First-principles data

HSE12s run on ScTi4Rh5 (space group P4/mmm), (1 0 1) surface plane, d_slab = 11.7 Å (remark: doubtful: it includes the strain energy of another functional's geometry) finished: specific surface energy = 2.08 J/m2
r2SCAN+SOC run on TiNb3C3 (space group R3m), neutral N interstitial, 28-atom supercell, referenced to the pure elements finished: formation energy E_f = -3.06 eV
GGA-PBEsol run on tetragonal zircon BiVO4 (space group I41/amd), Cd substituting for V, 1 in 6 finished: calculated largest energy gap near the Fermi level = 1.517 eV, calculated HOMO-LUMO gap = 0.000 eV
HSE run on W2Mo4RuIr (space group Pmmm) finished: B0 = 321 GPa
GGA-PBEsol run on Mg2AuGaSe4 (space group I-42m) finished: single-crystal elastic constant C13 = 48.63 GPa, single-crystal elastic constant C33 = 67.43 GPa, single-crystal elastic constant C44 = 19.69 GPa, Poisson's ratio from the Hill-averaged bulk and shear moduli = 0.372, longitudinal wave speed cL in a polycrystal = 3.866 km/s, shear sound speed (polycrystalline) = 1.746 km/s
GGA-PBEsol run on Al26TeP27 (space group F-43m) (remark: doubtful) finished: maximum atom-resolved spin moment = 0.033 μ_B
r²SCAN run on VMo2, (010) film, about 11 Å thick ({110} on the underlying cubic axes), with Nb for the outermost V finished: calculated electronic band gap = 0.00 eV
HSE run on La5YAg4 (space group P4/mmm), (1 1 0) surface plane, d_slab = 5.3 Å (remark: doubtful: it includes the strain energy of another functional's geometry) finished: specific surface energy = 0.77 J/m2
r²SCAN run on BaZn2Sb2 (space group P-3m1), (11-20) surface plane, d_slab = 4.5 Å finished: specific surface energy = 0.39 J/m2
r²SCAN run on Ag4In (space group R-3m), (10-11) surface plane, d_slab = 5.1 Å finished: density of electronic states g(E) within roughly 0.2 eV on either side of the Fermi level = 0.299 states/eV per atom
HSE run on Y2RhGa3 (space group P6_3/mmc), (10-10) surface plane, d_slab = 14.2 Å finished: work function = 3.10 eV
HSE12s run on BaIrRhB2 (space group I-4m2) finished: density of electronic states g(E) within roughly 0.2 eV on either side of the Fermi level = 0.168 states/eV per atom
r²SCAN run on NaLiO2 (space group P6_3/mmc), (11-20) surface plane, d_slab = 4.9 Å finished: E_vac − E_CBM = 1.55 eV
DFT-LDA run on ZrV3N4 (space group Pm-3m) (remark: doubtful: it includes the strain energy of another functional's geometry) finished: mixing enthalpy with respect to Fm-3m ZrN and Fm-3m VN = 150.3 meV per atom
HSE06+D3(BJ) run on Ca2PbI6 (space group P-31m), neutral H interstitial, 27-atom cell, from the pure elements (remark: doubtful: it includes the strain energy of another functional's geometry) finished: formation energy E_f = 2.17 eV
mBEEF run on CdZn3Se2Te2 (space group P3m1), In on the Cd site, 1/4 substitution (remark: doubtful: it includes the strain energy of another functional's geometry) finished: substitution energy = 1.07 eV
HSE run on SrRhCoSi2 (space group I-4m2), Ni on the Si site, 1/10 substitution finished: density of electronic states g(E) within roughly 0.4 eV on either side of the Fermi level = 0.310 states/eV per atom
SevenNet-0 (machine-learned potential) run on EuGa4 (space group I4/mmm), (1 0 0) surface plane, d_slab = 4.3 Å finished: specific surface energy = 0.60 J/m2
WC run on WRuNi2 (space group I4/mmm) finished: calculated electronic band gap = 0.00 eV
r²SCAN run on Mg6CrNiO8 (space group P4/mmm), neutral O vacancy (next to 2 Cr and 4 Mg), 32-atom supercell, referenced to the pure elements finished: formation energy E_f = 6.03 eV
rev-vdW-DF2 run on W3VSe8 (space group P-6m2), Sb on the Se site (site 3 of 4), 1/24 substitution finished: a = 3.321 Å, unit cell dimension c = 25.88 Å, average bond length at the dopant site (3 nearest neighbors) = 2.759 Å, relative variation of the volume per atom = 0.021 %
r²SCAN run on LaRhPdGa2 (space group I-4m2), Au on the Pd site, 1/5 substitution finished: density of electronic states g(E) within roughly 0.4 eV on either side of the Fermi level = 0.611 states/eV per atom
PET-OMAD-S (machine-learned potential) run on Pt2S3Se (space group P3m1), neutral Se on the S site (site 3 of 6), 36-atom supercell, referenced to the pure elements (remark: doubtful: it includes the strain energy of another functional's geometry) finished: formation energy E_f = 0.03 eV
r²SCAN run on ZnVO3 (space group Pnma), (1 0 0) surface plane, d_slab = 5.1 Å finished: net spin moment = 0.20 Bohr magnetons per atom